Simulation summary

compound  case  theory  remark  net Mo gain per ALD cycle at a substrate temperature of 100 °C [atoms/nm²]
molybdenum thermal ALD on the Mo(110) surface by alternating MoOCl₄ and B₂H₆ pulses  doses: 10 Pa for 2 s then 100 Pa for 10 s, with 5 s purges  a mean-field microkinetic model on rev-vdW-DF2 (worse than guessing on published processes)  this model missed its lab check; saturation is unsure, as dense layers rebuild the surface; no growth of Mo, with solid B2O3 favoured; that may be false, as this functional puts deposition too far uphill; not yet steady  0.00